Formula	Symmetry	Method	Result
Na7LiB4O10	No. 1	MACE-MPA-0 (machine-learned potential)	shear modulus (Hill average) 18.25 GPa; Young's modulus (Hill average) 48.41 GPa; highest zone-centre vibration of the computed cell 1312 cm⁻¹; energy of mixing from Na4B2O5 and Li4B2O5 in the C2/c structure 10.82 meV/atom; Poisson's ratio (Hill average) 0.326; longitudinal speed of sound in a polycrystal 5.432 km/s
Hf4Zr2C3N3	C2/m	MACE-MPA-0 (machine-learned potential)	shear modulus (Hill average) 138.0 GPa; Young's modulus (Hill average) 351.3 GPa; highest zone-centre vibration of the computed cell 640.4 cm⁻¹; energy of mixing from Zr2CN and Hf2CN in the C2/m structure -2.976 meV/atom
Si2GeN4	No. 11	PET-OMat-S+D3(BJ) (machine-learned potential)	shear modulus (Hill average) 101.6 GPa; Young's modulus (Hill average) 263.6 GPa; energy of mixing from Ge3N4 and Si3N4 in the P63/m structure 8.419 meV/atom
La2LuScO6	No. 6	MACE-MPA-0 (machine-learned potential)	shear modulus (Hill average) 40.14 GPa; Young's modulus (Hill average) 104.1 GPa; highest zone-centre vibration of the computed cell 569.0 cm⁻¹; Poisson's ratio (Hill average) 0.296; longitudinal speed of sound in a polycrystal 4.826 km/s; transverse speed of sound in a polycrystal 2.596 km/s
Cd8S4Te3Se	No. 156	PET-OMAD-S (machine-learned potential)	shear modulus (Hill average) 12.67 GPa; Young's modulus (Hill average) 35.01 GPa; elastic constant C11 67.88 GPa; elastic constant C12 40.81 GPa; elastic constant C13 36.38 GPa; elastic constant C33 80.93 GPa
ordered Ta0.25Nb0.75N	No. 187	SevenNet-0 (machine-learned potential)	shear modulus (Hill average) 88.20 GPa; Young's modulus (Hill average) 241.6 GPa; elastic constant C11 373.3 GPa; elastic constant C12 264.7 GPa; elastic constant C13 261.1 GPa; elastic constant C33 482.4 GPa
Co3Ag3Cu3In2Pd	P3m1	MACE-MPA-0 (machine-learned potential)	shear modulus (Hill average) 28.11 GPa; Young's modulus (Hill average) 76.52 GPa; elastic constant C11 134.4 GPa; elastic constant C12 76.33 GPa; elastic constant C13 63.44 GPa; elastic constant C33 150.2 GPa
TiPtSi2	No. 31	PET-MAD-S 1.6 (machine-learned potential)	shear modulus (Hill average) 52.70 GPa; Young's modulus (Hill average) 141.4 GPa